Simulation summary

Within DFT (PBEsol), a two-dimensional crystal of germanium carbide (uniaxial strain of +1.6% parallel to the shortest primitive vector, no Poisson relaxation) is found to have a lowest optical phonon at the zone centre (negative if imaginary) of 288.8 cm⁻¹. SiGe7 (space group Pmm2) was studied in MACE-MPA-0 (machine-learned potential), where its volume equals 23.1 Å³ per atom.